rearranged form of amorphous Si3N4 with NH2 and NH, then modified (added HCl: 5.2 per nm²), recoil ejection of NH4 from the surface, kick along the outward normal to the group NH4 as a whole, which has no covalent bonds to the surface and whose N lies 1.01 Å below the highest atom, 1.16 nm² cell at 0 K, one trajectory after a recoil of 5.975 eV by r2SCAN molecular dynamics (remark: a learned potential made the glass) -> normal kinetic energy of NH$_{4}$ at 6.73 fs 5.81 eV, normal kinetic energy of NH$_{4}$ at 13.57 fs 5.36 eV, normal kinetic energy of NH$_{4}$ at 20.3 fs 4.82 eV, normal kinetic energy of NH$_{4}$ at 26.74 fs 4.33 eV, normal kinetic energy of NH$_{4}$ at 34.7 fs 3.79 eV, normal kinetic energy of NH$_{4}$ at 42.68 fs 3.34 eV